DFT results

In2ZnRh2 (P4/mbm, no. 127) by r2SCAN (remark: metallic, and in good metals electrons carry most of the heat) → Pugh ratio (K/G) 2.92, v_l 4.61 km/s, speed of sound (transverse waves) 2.24 km/s, mean sound velocity v_m 2.51 km/s, T_Debye 290 K, minimum phonon thermal conductivity 0.76 W/(m·K)
IrNi2Ba (R3m, no. 160) by r2SCAN → imaginary part of the dielectric constant due to interband transitions at 3 eV 11, imaginary part of the dielectric constant due to interband transitions at 5 eV 5.8
HgAg2TeBr2 (Cmc2_1, no. 36) by r2SCAN+rVV10 → per-atom electron population of the occupied Te(5p) states 4.6, occupied Te 5p band centre relative to the VBM -2.51 eV, per-atom electron population of the occupied Br(4p) states 5.6, occupied Br 4p band centre relative to the VBM -2.62 eV
Pd2Y2Si (C2/c, no. 15) by r2SCAN → volume-normalized absorption cross section of a small nanosphere in water (400–700 nm) 21 μm²/μm³, volume-normalized absorption cross section of a small nanosphere in water (700–1350 nm) 5.0 μm²/μm³
AgHf2Sc (Pmma, no. 51) by r2SCAN → DOS(E_F) (with SOC) 0.70 per eV per atom
AlPd3Mn2 (P2/m, no. 10) by r2SCAN → plasma frequency 2.97 eV, rms Fermi velocity ⟨v_F²⟩^(1/2) 3.68 ×10⁵ m/s, electrical resistivity times electron MFP 23.4 ×10⁻¹⁶ Ω m², lowest plasma frequency ω_p 2.64 eV, largest principal plasma frequency 3.32 eV, resistivity scaling figure of merit ρλ for the best axis 20.8 ×10⁻¹⁶ Ω m²
TiLi2Rb3F9 (P-3m1, no. 164) by HSE06 → theoretical direct gap E_g^dir 5.56 eV, theoretical band-gap energy (incl. SOC) 5.55 eV
Ti2CSb (R-3m, no. 166) by r2SCAN → Ti 3d contribution to N(E_F) in states per eV per Ti atom 1.19, C 2p contribution to N(E_F) in states per eV per C atom 0.056, Sb 5s contribution to N(E_F) in states per eV per Sb atom 0.029, Sb 5p contribution to N(E_F) in states per eV per Sb atom 0.40
IrY2Ge2 (P4/mbm, no. 127) by r2SCAN → imaginary part of the dielectric constant due to interband transitions at 3 eV 16, imaginary part of the dielectric constant due to interband transitions at 5 eV 9.9
Sn4BaTe5 (Immm, no. 71) by r2SCAN+rVV10 → effective electron mass in the b direction 0.054 m_e, a-axis electron effective mass 0.58 m_e, m_e* along c 1.0 m_e
Mn2TiB4 (Immm, no. 71) by r2SCAN → imaginary part of the dielectric constant due to interband transitions at 0.5 eV 49, imaginary part of the dielectric constant due to interband transitions at 0.75 eV 31, imaginary part of the dielectric constant due to interband transitions at 1 eV 31, imaginary part of the dielectric constant due to interband transitions at 1.25 eV 30, imaginary part of the dielectric constant due to interband transitions at 1.5 eV 23, imaginary part of the dielectric constant due to interband transitions at 2 eV 23
Ta3TiC4 (Pm-3m, no. 221) by r2SCAN → second-order elastic constant C11 710 GPa, second-order elastic constant C12 130 GPa, second-order elastic constant C44 202 GPa
AlZnPdRh (P4mm, no. 99) by r2SCAN → imaginary part of the dielectric constant due to interband transitions at 0.5 eV 37, imaginary part of the dielectric constant due to interband transitions at 0.75 eV 29, imaginary part of the dielectric constant due to interband transitions at 1 eV 24, imaginary part of the dielectric constant due to interband transitions at 1.25 eV 17, imaginary part of the dielectric constant due to interband transitions at 1.5 eV 17, imaginary part of the dielectric constant due to interband transitions at 2 eV 13
CuPt2Pd3 (P4/mmm, no. 123) by r2SCAN → DOS(E_F) (with SOC) 1.33 per eV per atom
Al7InN8 (Cm, no. 8) by r2SCAN → electron effective mass m_n* (density of states) 0.30 m_e, N_C (300 K) 4e+18 per cm³, energy separation to the next conduction band 1.48 eV, effective mass of holes 2.4 m_e, valence-band density-of-states effective mass 3.5 m_e, effective density of states in the valence band at room temperature 1.6e+20 per cm³
bis(thiourea) cadmium thiocyanate (P-1, no. 2) by r2SCAN+rVV10 → incompressibility 21 GPa